{"compound": "Mg2Pd6BP", "space_group": "P-1", "method": "DFT (r2SCAN)", "⟨q_Bader⟩(Mg) [e]": 1.60, "⟨q_Bader⟩(Pd) [e]": -0.53, "⟨q_Bader⟩(B) [e]": 0.18, "⟨q_Bader⟩(P) [e]": -0.23}